First-principles data

Q: What does MACE-MPA-0 (machine-learned potential) give for Cs2NbSbO6 (Fm-3m) (remark: doubtful: the cell and its end members may not have kept one structure)?
A: The mixing enthalpy with respect to Pm-3m CsSbO3 and Pm-3m CsNbO3 is -18.65 meV atom⁻¹.